FeSi-type MnSi by DFT-LDA -> heat of formation -0.52 eV/atom [observed: formation enthalpy = -0.311 eV/atom]
hexagonal O10P4 by r2SCAN+D4 -> heat of formation -2.09 eV/atom [observed: formation enthalpy = -3009.9 kJ/mol (H (hexagonal))]
OSeTh (space group P4/nmm, #129) by revTPSS -> heat of formation -3.01 eV/atom
ClNbO8Pb2Se2 (space group P21, #4) by HSE06 hybrid DFT -> heat of formation -1.45 eV/atom